We ran harmonic transition-state theory on rev-vdW-DF2 on the reaction Ru(acac)2(CO)2* + O* → Ru(acac)(CO)2* + CH3C(O)2CHC(CH3)O* on Ru(0001) precovered with 7.5 O per nm² (1.59 nm² cell, acac: acetylacetonate) (remark: this method missed its lab check on clean surfaces' barriers; the barrier may be too low, as DFT didn't follow the whole path; DFT didn't follow the whole path; may be too fast, as any rise to the separated fragments isn't counted) and found that its log10(k<sub>f</sub>/s⁻¹) at 200 °C, per site at unit coverages is -11.6, its log10(k<sub>f</sub>/s⁻¹) at 300 °C, per site at unit coverages is -7.3 and its log10(k<sub>f</sub>/s⁻¹) at 400 °C, per site at unit coverages is -4.3.

We ran harmonic transition-state theory on r2SCAN+rVV10//rev-vdW-DF2 on the reaction MoCp2Cl2* + Zn* → MoCp2Cl* + ZnCl* on Mo(110) (remark: the same calculation in rev-vdW-DF2 missed its lab check on barriers; the barrier may be far too high, as the path may not begin at the reactant's lowest pose; DFT didn't follow the whole path) and found that its log10(k<sub>f</sub>/s⁻¹) at 200 °C, per site at unit coverages is -6.6, its log10(k<sub>f</sub>/s⁻¹) at 300 °C, per site at unit coverages is -3.1 and its log10(k<sub>f</sub>/s⁻¹) at 400 °C, per site at unit coverages is -0.7.

We ran harmonic transition-state theory on rev-vdW-DF2 on Ir(CH<sub>2</sub>CHCH<sub>2</sub>)<sub>2</sub>(CH<sub>2</sub>CHCH)(ads) → Ir(CH<sub>2</sub>CHCH<sub>2</sub>)<sub>2</sub>(ads) + CH<sub>2</sub>CHCH(ads) on Ir(100) (remark: this method missed its lab check on barriers) and found that its log10(k<sub>1</sub>/s⁻¹), forward step, T = 200 °C is 9.8, its log10(k<sub>1</sub>/s⁻¹), forward step, T = 300 °C is 10.5, its log10(k<sub>1</sub>/s⁻¹), forward step, T = 400 °C is 10.9 and its log10 of the site-normalized backward rate constant in s⁻¹ at unit coverages, 300 °C is 3.4.

When the reaction Al(iPr-amd)Cl* → AlCl* + iPr-amd* on Al/Cu-terminated θ-CuAl2(101) (iPr-amd: N,N'-diisopropylacetamidinate) is calculated with harmonic transition-state theory on optB88-vdW//rev-vdW-DF2 (remark: the same calculation in rev-vdW-DF2 missed its lab check on barriers), the log10(k<sub>1</sub>/s⁻¹), forward step, T = 200 °C is -1.8, the log10(k<sub>1</sub>/s⁻¹), forward step, T = 300 °C is 0.7, the log10(k<sub>1</sub>/s⁻¹), forward step, T = 400 °C is 2.5 and the log10 of the site-normalized backward rate constant in s⁻¹ at unit coverages, 300 °C is 4.0.

When the reaction SiH2Cl2* → SiHCl2* + H* on Si-terminated IrSi(011) (axes b < a < c) precovered with 10.2 F per nm² (1.57 nm² cell) is calculated with harmonic transition-state theory on optB88-vdW//rev-vdW-DF2 (remark: the same calculation in rev-vdW-DF2 missed its lab check on clean surfaces' barriers; the surface itself rearranges; the layer rearranges into a lower form than its reference; an adsorbed state may be short-lived; it may split as it lands; the layer has a lower arrangement that the search missed; counts from the reactant's rearranged layer; the search may have missed a lower arrangement of the layer; may include a further rebuilding of the surface), the log10(k<sub>1</sub>/s⁻¹), forward step, T = 200 °C is 6.6, the log10(k<sub>1</sub>/s⁻¹), forward step, T = 300 °C is 7.6 and the log10(k<sub>1</sub>/s⁻¹), forward step, T = 400 °C is 8.3.

We ran harmonic transition-state theory on optB88-vdW//rev-vdW-DF2 on the reaction HI* → H* + I* on Rh(111) precovered with 1.9 (MeCp) per nm² (slab area 1.57 × 10⁻¹⁴ cm² per cell) (remark: the same calculation in rev-vdW-DF2 missed its lab check on clean surfaces' barriers; a bond is so stretched that an adsorbate may be little more than its pieces; includes a transfer of charge that depends on the cell, and is probably overstated; the saddle is mainly another motion than the bond's breaking) and found that its log10(k<sub>1</sub>/s⁻¹), forward step, T = 200 °C is 10.9, its log10(k<sub>1</sub>/s⁻¹), forward step, T = 300 °C is 11.2 and its log10(k<sub>1</sub>/s⁻¹), forward step, T = 400 °C is 11.4.

We ran harmonic transition-state theory on RPBE//rev-vdW-DF2 on the reaction Al(CH3CH(CH2)CH3)(acac)* → Al(CH3CH(CH2)CH3)* + acac* on Al-terminated NiAl(100) (acac: acetylacetonate) and found that its log10(k<sub>1</sub>/s⁻¹), forward step, T = 200 °C is 5.5, its log10(k<sub>1</sub>/s⁻¹), forward step, T = 300 °C is 6.9, its log10(k<sub>1</sub>/s⁻¹), forward step, T = 400 °C is 7.9 and its log10 of the site-normalized backward rate constant in s⁻¹ at unit coverages, 300 °C is 4.7.

When the reaction Ru(Me-amd)2(CO)* → Ru(Me-amd)2* + CO* on Al/Ru-terminated RuAl(110) (Me-amd: N,N'-dimethylacetamidinate) is calculated with harmonic transition-state theory on rev-vdW-DF2 (remark: this method missed its lab check on barriers; the saddle has no imaginary mode on a rigid slab; the barrier may be too low, as DFT didn't follow the whole path), the log10(k<sub>1</sub>/s⁻¹), forward step, T = 200 °C is 11.8, the log10(k<sub>1</sub>/s⁻¹), forward step, T = 300 °C is 12.1, the log10(k<sub>1</sub>/s⁻¹), forward step, T = 400 °C is 12.3 and the log10 of the site-normalized backward rate constant in s⁻¹ at unit coverages, 300 °C is 4.0.